| crystal | system | method | remark | result |
|---|---|---|---|---|
| Ga + Zr system (two neutral atoms in free space) | lowest electronic state located, positive if the negative end points away from Zr | scalar-relativistic r2SCAN | - | μ at 0.7 Å separation 4.51 D; μ at 0.8 Å separation 4.91 D; μ at 0.9 Å separation 5.17 D; μ at 1 Å separation 5.22 D; μ at 1.1 Å separation 5.83 D; μ at 1.2 Å separation 5.69 D |
| pristine (100) surface of TiN | (benzene)(1,3-cyclohexadiene)ruthenium adsorbed on a full inhibitor layer of acetylacetone (enol) (bound by Hacac → C5H7O2* + ½ H2; 3.4 per nm²), less one molecule per cell,, A = 1.78 nm² per cell | r2SCAN+rVV10 | its electronic state is in doubt | d(Ru_mol···H_inh), shortest 3.07 angstrom; height of the precursor Ru atom above the topmost heavy atom of the undisturbed layer 3.4 angstrom; q$_{Bader}$ of the adsorbed molecule 0.00 e |
| amorphous SiO2 with 4.1 OH per nm² | reaction O-H* + Mo(NtBu)2(NMe2)2 → O-Mo(NtBu)2(NMe2)* + HNMe2 (Mo(NtBu)2(NMe2)2 = bis(tert-butylimido)bis(dimethylamido)molybdenum) at a full inhibitor layer of acetic acid (bound by AcOH + OH* → C2H3O2* + H2O; 3.4 per nm²), 1.45 nm² cell | optB88-vdW//r2SCAN+rVV10 | not checked against measurements; one patch of a glass that a learned potential made; the slab has a lower form | energy change of reaction from isolated reactants to adsorbed products -0.64 eV |
| Ti substituting for Ni at the Σ5 (310)[001] symmetric tilt grain boundary in CsCl-type NiAl | 1.29 solute atoms per nm² | PBEsol + Landauer transport | the same calculation in r2SCAN missed its lab check on pure metals' clean boundaries; what a magnetic solute adds depends strongly on the functional; the functionals differ on the solute's moment; may not be converged; its magnetic state is unsure | spin-up areal resistance 1.92 fΩ m²; spin-resolved specific resistance (spin down) 1.92 fΩ m² |
| wurtzite GaN with Zn on 8.33% of the cation sites and Ge on 8.33% of the cation sites | stress-free, one quasi-random Ga40Zn4Ge4N48 cell, single domain | LDA | not checked against measurements | elastic constant C$_{11}$ 356 GPa; elastic constant C$_{12}$ 136 GPa; elastic constant C$_{13}$ 100 GPa; elastic constant C$_{33}$ 394 GPa; elastic constant C$_{44}$ 93 GPa |
| bare TiSi$_2$ (C54) (001) | tetrakis(dimethylamido)hafnium adsorbed on a full inhibitor layer of 3-hexyne (bound by hexyne → C6H9* + H*; 2.6 per nm²), A = 1.57 nm² per cell | r2SCAN+rVV10 | the slab has a lower form | minimum molecule–inhibitor H–H distance 1.98 angstrom; height of the precursor Hf atom above the topmost heavy atom of the undisturbed layer 3.0 angstrom; q$_{Bader}$ of the adsorbed molecule 0.01 e |
| A-type lanthanum(III) oxide | chromium at the lanthanum position (Cr$_{\mathrm{La}}$), ground-state structure at each charge state q | HSE06 | not checked against measurements | V$_{rel}$ (q = +1, E$_F$ = VBM) -0.6 Å3; relaxation volume ΔV$_{rel}$ of the +1 charge state, Fermi energy at the conduction band edge 0.2 Å3 |
| N(CH$_3$)$_3$ transfer from adsorbed AlH$_3$(N(CH$_3$)$_3$) to the Cu(111) surface (leaving adsorbed AlH$_3$) | - | harmonic transition-state theory on optB88-vdW//rev-vdW-DF2 | the same calculation in rev-vdW-DF2 missed its lab check on barriers; it probably has a faster way to split | log10 k$_{fwd}$ (s⁻¹) at 200 °C 6.3; log10 k$_{fwd}$ (s⁻¹) at 300 °C 7.5; log10 k$_{fwd}$ (s⁻¹) at 400 °C 8.4; log10 k$_b$ (s⁻¹ per site, unit coverages) at 300 °C 10.2; log10 of the probability of reaction per surface impingement from the gas at 300 °C 0.0 |